Q: What does strained cells' levels (r2SCAN, without spin-orbit coupling) give for Li3Hf2Zr2Ni4In3Pb [Cm] (temperature: 300, bands: hse06, carriers: electrons, doping: 19)?
A: The conduction-band deformation potential is 0.2 eV.

Task: estimate the r²SCAN result for Co2AlB2 [I4/mmm].
Answer: calculated VBM–CBM gap 0.00 eV

Task: estimate the r²SCAN result for RaHfO3 [Pm-3m].
Answer: calculated VBM–CBM gap 4.21 eV

Q: What does r²SCAN give for lanthanum(III) tungstate [C2/c]?
A: The volume per atom is 15.2 Å³ per atom.

Task: estimate the r²SCAN result for NaW2SbO8 [P1].
Answer: total magnetic moment per atom 0.00 μB/atom

Q: What does r2SCAN+rVV10 give for a (10-10)-oriented cinnabar-type mercury(II) telluride surface?
A: The ionization potential (IP) is 5.09 eV.
In the lab, HgTe (F-43m) shows an ionisation energy of 5.5 eV (photoelectric threshold).

Q: What does the Boltzmann equation for a metal (r2SCAN, scaled by Ziman's formula, with PBEsol's spin-orbit correction) give for La2Ga2Te [R-3m] (spin-orbit: if heavy)?
A: The phonon-limited resistivity at 77 K from the Ziman formula (r2SCAN, including any spin-orbit correction) is 9.79 uOhm cm.

Q: What does evGW0 give for Mg2GeSiN4 [Pmn21]?
A: The calculated VBM–CBM gap is 4.77 eV.

Task: estimate the r²SCAN result for Mg3InH2 [P4mm].
Answer: compression modulus 48 GPa

Q: What does r2SCAN+rVV10 give for InGa3As4 [I-42m] (temperature: 300)?
A: The largest principal value of the r2SCAN BTE lattice thermal conductivity tensor at 300 K is 22.45 W m-1 K-1, the isotope-pure κph at T = 300 K, averaged over directions (BTE, r2SCAN) is 22.13 W m-1 K-1, the four-phonon scattering fraction for heat-carrying modes at 300 K from the Boltzmann transport equation with r2SCAN is 10.1 %, the κ-weighted median phonon MFP (r2SCAN, BTE, 300 K) is 253.4 nm, the BTE-calculated LTC along the a axis at 300 K using r2SCAN is 22.45 W m-1 K-1 and the b-axis κl at T = 300 K obtained by solving the BTE with the r²SCAN functional is 22.45 W m-1 K-1.

Task: estimate the rev-vdW-DF2 result for Pb4PdS4 [R3m].
Answer: formation energy -0.47 eV/atom

Q: What does r2SCAN0 give for Ge2Si5As5 [P2/m]?
A: The volume per atom is 24.4 Å³ per atom.